Within DFT-HSE06, bixbyite-type Cr$_{2}$O$_{3}$ is found to have a ΔE$_{f}$ of -2.29 eV atom⁻¹. Experiment gives Cr2O3 (R-3c) a formation enthalpy of -1140 kJ/mol.